First-principles data

Crystal; Symmetry; System; Functional; Result
AlW; No. 35; -; PBEsol; DOS near E_F (about ±0.2 eV) 0.499 states/eV per atom
InGa3Al2N6; No. 8; (001)-plane biaxial strain: +2%; PBE; "unit cell dimension a 12.21 Å; unit cell dimension b 3.304 Å; c 7.612 Å; ρ_calc 5.184 g/cm^3; avg. NN distance r_NN 1.954 Å; minimum first-shell distance around Ga 1.942 Å"
MnFePtNi; P4mm; -; LDA; magnetization M 1.70 μB/atom
Pt3Al; No. 221; +3% [110] uniaxial strain, lateral dimensions fixed; RPBE; "DOS near E_F (about ±0.2 eV) 0.696 states/eV per atom; Fermi velocity averaged over the Fermi surface 3.796 10⁵ m/s"
LiPd2Cu; No. 225; -; PBE; "ρ_calc 8.686 g/cm^3; avg. NN distance r_NN 2.601 Å; unit cell dimension a 6.006 Å; average distance from the Cu site to its 8 nearest neighbors 2.601 Å"
TaNbC2; P-6; at 7.5 GPa; PBE; "unit cell dimension a 5.242 Å; c 6.003 Å; ρ_calc 10.39 g/cm^3; avg. NN distance r_NN 2.153 Å; minimum first-shell distance around C 2.136 Å; maximum distance from C to its first-shell neighbors 2.197 Å"
Fe7Co4Ni3; No. 123; [001] axis strained uniaxially by -2.25%; CHGNet 0.3.0 (machine-learned potential); volume 11.3 Å³/atom
YLuTa2O8; No. 3; +2.4% (010) biaxial strain, out-of-plane dimension fixed; SCAN; average electron effective mass 2.05 m_e